With GGA-PBEsol, we obtain for In₄Co₂Sc₃ [#174] (remark: the magnetic order is undecided) a maximum local magnetic moment of 0.58 μB, a saturation magnetisation μ_0M_s of 0.00 T, a modulus of the electron spin polarization P(E_F) of 0.00 % and a lowest energy among non-FM spin configurations, referenced to FM of -1 meV per magnetic atom.

Calculations on Ga₂GeSe [#115] with r2SCAN+rVV10 yield a G of 37 GPa and a Young's modulus of elasticity of 94 GPa.

Calculations on ordered Mg₀.₅Cd₀.₅Te₀.₅S₀.₅ [#160] with r2SCAN+rVV10 yield an a-axis lattice thermal conductivity at room temperature (r2SCAN, phonon BTE) of 7.84 W/(m·K), a component of the lattice thermal conductivity tensor along b at room temperature (DFT-r2SCAN, BTE) of 7.84 W/(m·K), a c-axis phonon thermal conductivity κ_ph at room temperature (Boltzmann transport equation, r²SCAN meta-GGA) of 5.22 W/(m·K), a MFP below which phonons contribute 50% of κ_lat at room temperature (r²SCAN, BTE) of 25.7 nm, a mean κ_lat at room temperature with no phonon–isotope scattering (r2SCAN phonon BTE) of 7.17 W/(m·K) and a Γ_4ph/Γ_total of heat-carrying phonons at room temperature (r2SCAN, BTE) of 23.0 %.

With r2SCAN+U, we obtain for AlMnSbO₅ [#55] a maximum local magnetic moment of 2.53 μB, a saturation magnetisation μ_0M_s of 0.00 T and a lowest energy among non-FM spin configurations, referenced to FM of -17 meV per magnetic atom.